Simulation summary

GFN1-xTB (tight binding) predicts that ordered Bi₂S₀.₅Te₂.₅ (#8) has a mean atomic volume of 29 A^3/atom.
r²SCAN+rVV10 predicts that Ni₄Pt₃Ge₄ (#156) has a density of states within about 0.4 eV of the Fermi energy of 0.437 states/eV per atom.
AM05 gives In₂ZnCu₂Se₄S (#8) (remark: doubtful: it includes the strain energy of another functional's geometry) a formation energy from the elements of -0.4 eV per atom.
LDA gives the (100) surface of NpRh2Ge2 (I4/mmm) (4.0 Å film) (remark: doubtful: the result may have an error that comes from the set-up or the analysis) a highest spin moment of any atom of 3.353 μ_B.